DFT results

compound & theory & remark & base-10 logarithm of the desorption rate constant in s⁻¹ at 200 °C & base-10 logarithm of the desorption rate constant in s⁻¹ at 300 °C & base-10 logarithm of the desorption rate constant in s⁻¹ at 400 °C \\
\hline
N$_2$H$_4$ on Mo(111) & detailed balance with unit sticking on RPBE//rev-vdW-DF2 & the same calculation in rev-vdW-DF2 missed its lab check on binding energies & 10.1 & 11.2 & 12.0 \\